Calculated properties

transition-state theory on r2SCAN+rVV10 (no better than guessing on published processes) run on clean Ru(0001) vs. SiOCH modelled as methylated a-SiO₂ with 2.8 Si-CH₃/nm² and 1.4 OH/nm², initial uptake of (2,4-dimethylpentadienyl)(ethylcyclopentadienyl)ruthenium after the inhibitor 3-hexyne (100 Pa; a full layer wherever it stays), p_precursor = 10 Pa (remark: this method missed its lab check on sticking probabilities; first steps on ideal surfaces, not a film's selectivity; one patch of a glass that a learned potential made; the limits are for a further step that takes 1 s or no time; the slab may have a lower form; this approach missed its lab check on selectivity; uptake on Ru(0001) is rough; uptake on SiOCH may be too low) finished: lower bound on log10(r_uptake on Ru(0001) / r_uptake on SiOCH) at 150 °C = -10.1, upper bound for the uptake rate on Ru(0001) relative to that on SiOCH, as log10, at 150 °C = -8.6